According to r2SCAN+D3(BJ), trigonal NbS₃Se₅W₃ [P3m1] has a lattice constant a of 3.291 Å, a lattice constant c of 25.36 Å, a density of 7.923 g/cm³, a mean distance to the nearest neighbour of 2.494 Å, a shortest distance from Se to its first shell of neighbours of 2.527 Å and a longest distance from Se to its first shell of neighbours of 2.538 Å. According to DFT-PBEsol, orthorhombic intermetallic Mn₃CuAl₄ [Pmmm] has a lattice constant a of 2.849 Å, a lattice constant b of 4.176 Å, a lattice constant c of 8.367 Å, a density of 5.609 g/cm³, a mean distance to the nearest neighbour of 2.521 Å and a shortest distance from Cu to its first shell of neighbours of 2.528 Å.